adsorbed CF2 on a dried amorphous SiO2 surface having strained, exposed Si atoms and 1.4 free OH groups per nm², coverage 0.69 per nm², reacted: its C on 1 O and 1 Si, inserted into a surface bond, and in the surface 1 Si-O bond opened / rev-vdW-DF2//r2SCAN+rVV10 (remark: the same calculation in r2SCAN+rVV10 missed its lab check; one small patch, and a learned potential made the glass; the surface is metastable, as it has a lower form; other products may be lower) / reactive adsorption energy from the gas (negative if exothermic) -2.63 eV